HSE06 run on SrMg2H6 (P4/mmm), Sb substituting for Mg, 1 in 8 finished: theoretical widest gap near the Fermi level = 1.902 eV, theoretical gap between filled and empty levels = 1.040 eV, net spin moment of the cell = 1 μB, largest spin moment on one atom = 0.073 μB
HISS+SOC run on ordered Cd0.5Zn0.5Se0.75Te0.25 (R3m), (11-20) surface plane, 10.5 Å thin film finished: ionization energy = 6.08 eV
r2SCAN+rVV10 run on Fr2NiCl6 (Fm-3m), (110) surface plane, 7.3 Å thin film finished: theoretical band gap = 1.08 eV
HSE06 run on ordered Hg0.125Zn0.875Se0.125Te0.875 (Pm), neutral V_Te center (site 2 of 7), supercell of 32 atoms finished: theoretical widest gap near the Fermi level = 1.560 eV, theoretical gap between filled and empty levels = 1.560 eV
AM05 run on Ta4W2Mo3 (P-3m1), Hf substituting for Ta (next to 7 Mo, 4 Ta and 3 W), 25% Hf finished: density of states within about 0.4 eV of the Fermi level = 0.795 states/eV per atom
WC run on Al3B2N5 (R3m), neutral V_N center (site 5 of 5), 40-atom simulation cell, with respect to the elemental phases (remark: doubtful: it includes the strain energy of another functional's geometry) finished: defect formation energy = 5.51 eV
PBEsol run on BaCaMg (I4mm), Ag_Mg center, on 1 of 9 sublattice sites finished: density of states within about 0.4 eV of the Fermi level = 1.074 states/eV per atom
HSE06 run on ZrCr6Ge6 (P6/mmm), neutral C interstitial, 39-atom cell finished: density of states within about 0.4 eV of the Fermi level = 0.438 states/eV per atom